Computed values

zinc-blende AlAs, -1% equibiaxial strain in (111) by GW (G0W0 from PBEsol) -> calculated band gap E_g 1.91 eV; vs measured: unstrained AlAs (F-43m): band gap = 2.17 eV (298 K)